Simulation summary

* bare TiN(100) surface, reaction Ru(EtCp)(NC4H4) → C11H12NRu* + H* (by C-H scission, on the surface's metal atoms; Ru(EtCp)(NC4H4) = (ethylcyclopentadienyl)(pyrrolyl)ruthenium) at a full inhibitor layer of bis(dimethylamino)dimethylsilane (bound by SiMe2(NMe2)2 → SiC4H12N* + C2H6N*; 1.1 per nm²), in-plane cell area 1.78 nm², pressure of the gas 10 Pa: transition-state theory on r2SCAN+rVV10 (remark: not checked against measurements; an unconfirmed saddle; with estimated vibrations) log10 of the backward rate constant (s⁻¹) at 250 °C 7.6, log10 of the reaction probability at 250 °C -14.3
* clean W(110), reaction [C4H9S]* + WCl5 → Cl* + [C4H9S]WCl4 at a full inhibitor layer of butanethiol (bound by BuSH → C4H9S* + ½ H2; 6.1 per nm²), in-plane cell area 1.48 nm², pressure of the gas 10 Pa: transition-state theory on optB88-vdW//r2SCAN+rVV10 (remark: not checked against measurements; a higher saddle may lie on the way; an inhibitor lifts off the surface, over an unknown barrier; from a constrained structure, not a true saddle; includes a rearrangement of the surface; the top may be a constrained point on the way into the layer; with estimated vibrations) log10 of the backward rate constant (s⁻¹) at 400 °C 8.9, log10 of the reaction probability at 400 °C -16.8
* clean Cu(100), reaction Ru(tmm)(CO)3 → Ru(tmm)(CO)2* + CO* (Ru(tmm)(CO)3 = tricarbonyl(trimethylenemethane)ruthenium), in-plane cell area 1.01 nm², pressure of the gas 10 Pa: transition-state theory on rev-vdW-DF2//r2SCAN+rVV10 (remark: this method missed its lab check on sticking probabilities; a higher saddle may lie on the way) log10 of the backward rate constant (s⁻¹) at 250 °C 3.0
* Ru(0001)-(2×2)-O (0.25 ML, hcp sites), reaction Ru(tmm)(CO)3 → C7H5O3Ru* + H* (by C-H scission, on the surface's metal atoms; Ru(tmm)(CO)3 = tricarbonyl(trimethylenemethane)ruthenium) at a full inhibitor layer of (dimethylamino)trimethylsilane (bound by SiMe3(NMe2) → SiC3H9* + C2H6N*; 1.1 per nm²), in-plane cell area 1.76 nm², pressure of the gas 10 Pa: transition-state theory on optB88-vdW//r2SCAN+rVV10 (remark: not checked against measurements; no path to this product was searched; the inhibitors move aside, over an unknown barrier; with estimated vibrations) log10 of the backward rate constant (s⁻¹) at 250 °C 8.5
* clean Mo(110), reaction C8H20NSi* → CH2* + C7H18NSi* at a full inhibitor layer of butyl(dimethylamino)dimethylsilane (bound by SiMe2(nBu)(NMe2) → SiC8H20N* + ½ H2; 2.0 per nm²), surface cell area 1.54 nm²: transition-state theory on rev-vdW-DF2//r2SCAN+rVV10 (remark: r2SCAN+rVV10 missed its lab check on layers' densities and losses; an unconfirmed saddle; the products may lie far above their lowest places; with estimated vibrations) log10 of the backward rate constant (s⁻¹) at 250 °C 8.4
* bare amorphous Al2O3, reaction Ru(tmm)(CO)3 → Ru(tmm)(CO)2* + CO (Ru(tmm)(CO)3 = tricarbonyl(trimethylenemethane)ruthenium), 1.11 nm² cell, gas at 10 Pa: transition-state theory on r2SCAN+rVV10 (remark: this method missed its lab check on sticking probabilities; one patch of a glass that a learned potential made) log10 of the backward rate constant (s⁻¹) at 250 °C 12.6, log10 of the reaction probability at 250 °C -4.4
* amorphous HfO2 with 6.7 OH per nm², reaction OH* + toluidine → C7H8N* + H2O (toluidine = p-toluidine), 1.19 nm² cell, gas at 10 Pa: transition-state theory on optB88-vdW//r2SCAN+rVV10 (remark: r2SCAN+rVV10 missed its lab check on sticking probabilities; one patch of a glass that a learned potential made) log10 of the backward rate constant (s⁻¹) at 250 °C 12.9, log10 of the reaction probability at 250 °C -6.1
* Si(100)-(2×1) with two Cl per dimer, one on each dimer atom, reaction MoOCl4 → MoOCl4 (which only trades Cl with the surface, and is left with no bond to it), in-plane cell area 1.18 nm², pressure of the gas 10 Pa: transition-state theory on r2SCAN+rVV10 (remark: this method missed its lab check on sticking probabilities; a product has no bond to the surface, and might desorb; the saddle covers only part of the step) log10 of the backward rate constant (s⁻¹) at 250 °C 3.3